| Formula | Symmetry | Case | Theory | Remark | Result | measured |
|---|---|---|---|---|---|---|
| triclinic PdSe2Br6 | P-1, #2 | - | LDA | - | electron effective mass 1.27 m_e | - |
| triclinic gallium tantalate | P1, #1 | - | r²SCAN | doubtful | hole mass (harmonic mean over directions) 3.536 m_e | - |
| rhombohedral CsPtF6 | R-3m, #166 | -2% uniaxial deformation along [1-100] | WC | - | calculated band gap 0.00 eV | - |
| monoclinic PbSnBeSe3 | P2_1/m, #11 | - | SevenNet-0 (machine-learned potential) | - | volume 27.6 Å³/atom | - |
| rhombohedral nitrogen | R-3c, #167 | - | optPBE-vdW | doubtful: the pseudopotential, basis or grid may have caused an error | volume 20.2 Å³/atom | - |
| ZnO | P3m1 | +1.2% uniaxial strain along [11-20] | LDA | - | hole mass (harmonic mean over directions) 0.475 m_e | unstrained ZnO (wurtzite, P63mc): hole mass = 0.59 m_e (single value) |
| AgMnTiS4 | Imma | +1.5% biaxial strain in the (001) plane | HSE | - | largest spin moment on one atom 4.010 μB | - |
| tetragonal NaAlSiS4 | I-4, #82 | cell parameters taken from AgAlSiS4 | MS0 | doubtful | hole mass (harmonic mean over directions) 2.314 m_e | - |
| FeIr2Ge | Fm-3m | - | r²SCAN | - | magnetic moment 1.14 μB/atom | - |
| tetragonal Ba3SrNi2Sb2O12 | P-4m2, #115 | - | r²SCAN+rVV10 | doubtful: a missing or small moment may come from starting with too little spin, or none | density of states within about 0.4 eV of the Fermi level 0.177 states/eV per atom | - |
| rhombohedral MoTlF6 | R-3, #148 | - | GGA-PBEsol | - | volume 22.4 Å³/atom | - |
| orthorhombic CaCuO2 | Cmmm, #65 | - | HISS | - | volume 11.6 Å³/atom | - |
| rhombohedral SbAl2B2As5 | R3m, #160 | - | PET-OMat-S (machine-learned potential) | - | elastic constant C11 100.4 GPa; elastic constant C12 37.08 GPa; elastic constant C13 33.86 GPa; elastic constant C33 141.0 GPa; elastic constant C44 -105.0 GPa | - |
| cubic PdPt3In4 | Im-3m, #229 | +1.5% uniaxial deformation along [110] | r²SCAN | - | density 13.53 g/cm³; mean distance to the nearest neighbour 2.835 Å; shortest distance from In to its first shell of neighbours 2.835 Å; longest distance from In to its first shell of neighbours 2.849 Å; mean transverse strain -0.635 % | - |
| orthorhombic tantalum monocarbide | Cmcm, #63 | cell parameters taken from TaB | SCAN | - | calculated band gap 0.00 eV | - |
| orthorhombic LiAgF2 | Pmma, #51 | - | SevenNet-0 (machine-learned potential) | doubtful: it relaxed to a cell whose proportions differ from the given one's by over 8% | formation energy -1.76 eV/atom | - |